* rutile-phase TiO2 containing 1 Pb and 2 Ta in place of Ti atoms per 8 formula units, most stable configuration found, fully relaxed cell, monoclinic Cm, parent rutile axes with a ≤ b, monodomain, constant strain, T = 0 K: r²SCAN+rVV10 with PBEsol's Born charges and ε∞ (remark: this method missed its lab check; the cell is polar, so this may be a frozen ferroelectric's response; undoped rutile TiO2 comes out much too soft) Tr(ε_static)/3 34.7, a-axis static dielectric constant 31.1, static permittivity in the b direction 31.1, static relative permittivity along the c axis 42.1
* the gas-phase reaction SiMe3(SiH3) → SiMe2(SiH3) + Me: CCSD(T)//PBE0-D3(BJ) ΔH_diss(298 K) of the bond 367.1 kJ mol⁻¹
* bare (110) face of molybdenum, Mo(CO)6 adsorbed on a full inhibitor layer of ethanol (bound by EtOH → C2H5O* + ½ H2; 5.9 per nm²), less one molecule per cell,, A = 1.54 nm², P = 10 Pa: transition-state theory on optB88-vdW//r²SCAN+rVV10 (remark: not checked against measurements; the adsorbed molecule has taken so much charge that it has all but reacted; the inhibitors move aside, over an unknown barrier; the reference layer relaxed to a lower form; with estimated vibrations) log10 of the equilibrium site occupancy (fraction of sites) by the intact molecule at 250 °C, neglecting reactions 0.0
* fluorinated β-Ga2O3 (010) surface with an F coverage of 11.6 nm⁻², reaction Ga* + N2H4(g) → Ga(N2H4)* at a top Ga atom (originally bonded to 3 F and 2 O), A = 1.37 nm² per surface cell: r²SCAN+rVV10 (remark: not checked against measurements; the surface is metastable, as it has a lower form) energy change on ligand uptake -2.32 eV
* an isolated pair of neutral O and Sn atoms, lowest electronic state found, relative to the separate atoms: scalar-relativistic ωB97M-V (remark: not checked against measurements) interaction potential at an internuclear distance of 0.5 Å 819.3 eV, interaction potential at an internuclear distance of 0.6 Å 457.7 eV, interaction potential at an internuclear distance of 0.7 Å 267.9 eV, interaction potential at an internuclear distance of 0.8 Å 163.3 eV, interaction potential at an internuclear distance of 0.9 Å 102.5 eV, interaction potential at an internuclear distance of 1 Å 64.59 eV
* bare (111) face of copper, tricarbonyl(2,3-dimethylbutadiene)ruthenium adsorbed on a full inhibitor layer of butanethiol (bound by BuSH → C4H9S* + ½ H2; 6.1 per nm²), less one molecule per cell,, slab cell with a surface area of 1.48 nm²: transition-state theory on optB88-vdW//r²SCAN+rVV10 (remark: not checked against measurements; with estimated vibrations) log10 of the rate coefficient for molecular desorption in s⁻¹ at 150 °C 10.2, log10 of the rate coefficient for molecular desorption in s⁻¹ at 250 °C 11.8, log10 of the rate coefficient for molecular desorption in s⁻¹ at 350 °C 12.8
* TiBe in Pm-3m, cubic, r2SCAN lattice parameters and atomic positions: LAK ballistic conductance per unit area across the (001) plane 0.254 ×10¹⁵ S/m², ballistic conductance per unit area across the (110) plane 0.255 ×10¹⁵ S/m², ballistic conductance per unit area across the (111) plane 0.256 ×10¹⁵ S/m²
* hydroxylated anatase TiO2(001), with 4.7 terminal OH per nm², N atom (in C5H16NSi, which has no bond to the surface; bonded to H, 2 C and Si; donating an H bond to O) of reacted SiMe3(NMe2) (turned into C5H16NSi (with H from the slab, with no bond to the surface)), coverage 0.78 per nm²: HSE06 ΔSCF on r²SCAN+rVV10 geometries (remark: not checked against measurements; the real surface's full reconstruction is left out; other products may be lower) XPS chemical shift of N 1s with respect to N bonded to 2 C and one Si in gaseous (dimethylamino)trimethylsilane 2.95 eV
* gas-phase reaction SiH2Me2 → SiMe2 + H2: PBE0-D3(BJ) modulus of the imaginary harmonic frequency of the transition structure 978 cm^-1, shortest Si-H distance in the transition state (breaking bond) 1.544 Å, longest Si-H distance in the transition state (breaking bond) 1.693 Å, d‡(H···H), forming bond 1.049 angstrom
* t-phase (P42/nmc) HfO2 with an uncompensated O-vacancy concentration of 6.25% of O sites, supercell of Hf32O60, σ_ij = 0 for all components: r²SCAN+rVV10 (remark: not checked against measurements; the tetragonal cell is distorted, and is tetragonal only on average) VRH bulk modulus 193 GPa, shear modulus G (VRH) 51 GPa
* ZrO2 (monoclinic, (010) orientation) between TiN(001) electrode layers, Zr atom (bonded to 6 O at 1.99 to 2.35 Å and 1 N at 2.62 Å; 2.7 Å into the monoclinic ZrO2(010) from the electrode's outer plane) in a stack: r2SCAN (remark: one small model of the interface; the stack has a lower, rebuilt form; the stack's own moments are left out) Zr Bader charge (ground state) 2.63 e, number of electrons gained by the core-ionized atom in bands within ~1 eV of E_F 0.70
* amorphous InZnO_x (In/Zn = 1/3), Zn atom (bonded to 4 O; 3.95 Å from the defect) at an O vacancy holding two H (charge 0; as two H on metals; the missing O was bonded to 1 In and 3 Zn; nearest metals Zn at 2.1 Å, Zn at 2.1 Å, Zn at 2.3 Å, In at 2.3 Å and Zn at 3.2 Å): LAK on r²SCAN geometries (remark: such values missed their lab check; a learned potential made the glass) ⁶⁷Zn NMR quadrupolar coupling parameter C_Q 23.7 MHz